Computed values

We ran HSE06 (partly with r2SCAN force constants) + T-matrix on Zn_Si in 4H-silicon carbide (#186) (4H polytype, hexagonal (h) Si site, charge -2) (remark: not checked against measurements; the defect's scattering is probably a little low; a weak resonance can come from the cell's size; from a small supercell, whose images affect the defect strongly) and found that its resonance frequency for phonon scattering is 5.4 THz.

We ran r2SCAN-D4/SMD//B3LYP-D4 on the aqueous cleavage of the Ge-Ge bond of GeH3-GeH3 (a cluster model of germanium) by water (3 further explicit waters, in pure water, direct path with no adduct) (remark: this method missed its lab check; no saddle was found, so a constrained structure stands in for it) and found that its free energy ΔG at 25 °C of the first activated complex, in which Ge-O forms as Ge-Ge breaks, taking the separated reactants as zero is 165.3 kJ/mol.

We ran HSE06 ΔSCF on r2SCAN+rVV10 geometries on an O atom (in C9H24HfN3O3; bonded to H and O) of the adsorbed product of the step O-Hf(NEtMe)3* + O3 → O-Hf(NEtMe)2(NMeCHMe-OOOH)* (earlier: Hf(NEtMe)4 binds at O-H and loses NEtMe as HNEtMe) on hydroxylated α-cristobalite SiO2(101) (single silanols, 4.9 OH/nm²) (coverage 0.61 per nm²) (remark: not checked against measurements; the product may have lower forms; less sure, as electrons probably drifted into a level that the hole pulls down) and found that its O 1s binding energy minus that of O bonded to O in gaseous O3 is -1.75 eV.

When an O atom (bonded to 2 Ga and 1 Zn at 1.86 to 1.94 Å) in reduced-density amorphous InGaZnO4 (ρ = 5.53 g cm⁻³) (defect-free, quenched sample 5) is calculated with HSE06 on r2SCAN geometries (remark: such values missed their lab check; a learned potential made the glass), the ¹⁷O QCC (C_Q) is 5.96 MHz.

When Mg5In2 (#72) (r2SCAN structure, axes c < a < b) is calculated with LAK, the specific Sharvin conductance, (111) plane is 0.492 ×10¹⁵ S/m².

When the gas-phase reaction [ZnCl(SMe)]2 → 2 ZnCl(SMe) is calculated with a collision-limit estimate on CCSD(T)//PBE0-D3(BJ) (remark: not checked against measurements), the upper-bound log10 k(p→∞) at 200 °C, with k in s⁻¹ is 4.3, the upper-bound log10 k(p→∞) at 300 °C, with k in s⁻¹ is 6.9 and the upper-bound log10 k(p→∞) at 400 °C, with k in s⁻¹ is 8.8.

When the gas-phase dissociative electron attachment e⁻ + InHMe → InH⁻ + CH3 is calculated with PBE0-D3(BJ)//ωB97X-D3(BJ) (remark: not checked against measurements), the thermodynamic threshold energy at 0 K is 0.78 eV.

When perovskite BaTiO3 with 1 Mg_Ti and 2 Ta_Ti substitutions in 8 formula units (lowest arrangement found, stress-free, space group Cm, pseudocubic axes a ≤ b ≤ c) is calculated with r2SCAN+rVV10 (remark: not checked against measurements; the cell is polar, so this may be a frozen ferroelectric's response; includes local shifts around the defects), the ionic polarisation using formal charges is 14.7 μC/cm2.

We ran PBEsol on rescaled r2SCAN geometries on a freestanding 0.44 nm (110) film of silver (Ag) (#225) (3 atomic layers, 300 K, current along [1-10]) (remark: not checked against measurements) and found that its Sharvin conductance per unit width with EF shifted by -0.2 eV is 5.48 G₀/nm, its Sharvin conductance per unit width with EF shifted by -0.1 eV is 5.58 G₀/nm, its Sharvin conductance per unit width with EF shifted by +0.1 eV is 5.75 G₀/nm and its Sharvin conductance per unit width with EF shifted by +0.2 eV is 5.84 G₀/nm.

We ran PBE0-D3(BJ)//ωB97X-D3(BJ) on the gas-phase dissociative electron attachment e⁻ + CuH(hfac) → CuH⁻ + hfac (hfac: hexafluoroacetylacetonato) (remark: not checked against measurements) and found that its thermodynamic threshold energy at 0 K is 2.38 eV.

When Zn-Hf co-doped wurtzite Al0.67Sc0.33N with 2.08% Zn and 2.08% Hf on the cation sites (stress-free, one quasi-random Al30Sc16HfZnN48 cell) is calculated with DFT (LDA), the ε⊥^S (static, E ⊥ c) is 9.95 and the c-axis static dielectric constant, strain-clamped is 14.56.

When the gas-phase dissociation Al(vinyl)Cl2⁺ → AlCl2⁺ + C2H3 is calculated with ωB97M-V//ωB97X-D3(BJ) (remark: not checked against measurements), the dissociation energy (T = 0 K) is 1.95 eV.

When N2* -> 2 N* on Si-terminated CoSi2(111) is calculated with rev-vdW-DF2 (remark: this method missed its lab check; the surface itself rearranges; a much lower path may exist), the energy barrier for the surface reaction from the adsorbed initial state is 2.15 eV and the TS energy vs. gas-phase reactant is 2.05 eV.

When an isolated pair of neutral Ga and Au atoms (lowest electronic state found, relative to the separate atoms) is calculated with scalar-relativistic LDA (remark: not checked against measurements), the pair potential V(r) at r = 0.35 Å is 8461.3 eV, the pair potential V(r) at r = 0.4 Å is 5785.6 eV, the pair potential V(r) at r = 0.45 Å is 4083.7 eV, the pair potential V(r) at r = 0.5 Å is 2929.0 eV, the pair potential V(r) at r = 0.6 Å is 1534.3 eV and the pair potential V(r) at r = 0.7 Å is 850.8 eV.

We ran rev-vdW-DF2 on Ru in place of one Si atom 2.1 Å below the Ru/Si-terminated CsCl-type RuSi(110) surface (remark: this method missed its lab check on pure metals) and found that its substitutional energy of Ru at the Si site (μ_Ru and μ_Si from the pure solids) is 2.57 eV and its E_segr from a like site at 4.2 Å depth to this site (negative if exothermic) is -0.33 eV.

When Y-doped wurtzite GaN with Y on 33.3% of cation sites ((0001) film at -2% biaxial strain, one quasi-random Ga32Y16N48 cell, uniform polarization reversal through the layered hexagonal structure) is calculated with r2SCAN+rVV10 (remark: not checked against measurements), the ΔEsw (switching barrier) is 404.3 meV per formula unit and the total energy change on polarization reversal with the dopant configuration frozen is 1.6 meV per formula unit.

When the reaction Si-C + NH3 → Si-NH2 + H-C of one molecule with one Si-C bond in amorphous Si40O40N18C10H14 cell representing SiOCN with 11 at.% H (at the bond with the lowest transition state found) is calculated with r2SCAN+rVV10 (remark: barely checked against measurements; the glass is a bond-switching model; probably about 0.2 eV too low, to judge by coupled cluster on molecules; includes the molecule's move from another atom, where it may react more easily), the activation energy relative to the molecule's lowest-energy state next to the bond is 0.60 eV.

When the FeB-type TiSi(010)/7.7 F atoms per nm²/FeB-type TiSi(010) junction (listed from the bottom up, close-packed rows parallel) is calculated with r2SCAN + Landauer transport (remark: this method missed its lab check on sharp joins of pure metals; an idealized interface; it has moments that may be an artifact), the RA product is 6.39 fΩ m², the mean electron reflectivity is 61.5 % and the area-normalized Landauer conductance is 0.09624 ×10¹⁵ S/m².

We ran r2SCAN+rVV10 on a free-standing wurtzite (P6_3mc) ZnO(11-20) slab with 10 cation layers (with 1 NH3 taken up on each face per 29 Å² cell) (remark: not checked against measurements) and found that its average bond length in cation layer 1 from the surface (averaged over both surfaces) is 1.942 Å, its average bond length in cation layer 2 from the surface (averaged over both surfaces) is 1.972 Å, its average bond length in cation layer 3 from the surface (averaged over both surfaces) is 1.971 Å, its average bond length in cation layer 4 from the surface (averaged over both surfaces) is 1.969 Å and its average bond length in cation layer 5 from the surface (averaged over both surfaces) is 1.969 Å.

When the reaction Rh(CH2CHCHCH2)(Cp)* + O* → Rh(CH2CHCCH2)(Cp)* + OH* on Rh(211) is calculated with optB88-vdW//rev-vdW-DF2 (remark: the same calculation in rev-vdW-DF2 missed its lab check), the activation barrier with respect to the separately adsorbed reactants is 1.33 eV.

We ran ωB97M-V//ωB97X-D3(BJ) on gaseous MoF2(OH) (name: difluoro(hydroxo)molybdenum) (remark: a ground state's spin is unsure) and found that its Mo 4d component of the MO hosting the attached electron after geometry relaxation of the anion is 53 %, its Mo 5s component of the MO hosting the attached electron after geometry relaxation of the anion is 43 % and its root-mean-square radius of the excess electron's orbital at the optimized anion geometry is 2.0 Å.

When the model's 39 Ti atoms bonded to six N in the electrode in a stack of TiN(001)/a-Al2O3/TiN(001) stack with 5.2 extra O atoms per nm² is calculated with PBEsol on r2SCAN geometries (remark: atoms' shifts narrowly missed their lab check; one small model of the interface; the stack has a lower, rebuilt form), the mean ΔEB(Ti 2p) (initial state, relative to the electrode-interior mean) is 0.09 eV, the minimum initial-state contribution to the Ti 2p binding-energy shift, measured from the mean line inside the electrode is -0.06 eV and the max. initial-state Ti 2p BE shift vs. the mean BE inside the electrode is 0.27 eV.

We ran dielectric-dependent range-separated hybrid r2SCAN on O_Se point defect in a free-standing Cairo-pentagonal PdSe2 monolayer and found that its favoured charge state q for EF in the middle of the gap is 0.00 e, its most positive stable charge state is 0.00 e and its most negative thermodynamically stable charge is -1 e.

When atomic N adsorbed on bare Si0.5Ge0.5(100), with buckled dimers (p(2×2)) (coverage 0.82 per nm²) is calculated with HSE06-D3//r2SCAN+rVV10 (remark: the same calculation in r2SCAN+rVV10 missed its lab check; the gap nearly closes, so it's sensitive to the cell and method; one random arrangement of the alloy; a bond of the surface opens), the adsorption energy E_ads (negative = exothermic) is -5.03 eV and the adsorption energy relative to ½ N2 is -0.12 eV.